First-principles data

rocksalt tantalum nitride, dilute Si impurity by DFT-r2SCAN -> Si_N defect relaxation volume ΔV_rel 11.8 Å^3